At the HSE06 level, VGaF3 (#221) shows a calculated band gap of 1.8 eV.
At the PBEsol+DMFT level, MnCr2SnSe6 (R3) (on the lattice of MnCr2GeSe6) shows a largest lasting moment of a d shell in the paramagnet of 4.269 μB and a largest instantaneous moment of a d shell of 4.336 μB.